First-principles data

MgZn7Se8 [F-43m], zirconium substitutional on zinc (Zr_{Zn}), chemically ordered alloy, 4b site, 4 Se neighbors, mean bond length 2.47 Å / HSE / FWHM at 300 K of the luminescence from hole capture by a centre of charge +1 0.32 eV
cubic La2O3 [Ia-3], interstitial Cu / HSE (remark: a lower state may be missing; the carriers may be the host's own; this method missed its lab check on levels) / 300 K emission peak width (FWHM) for capture of a CBM electron by the +2 charge state 0.68 eV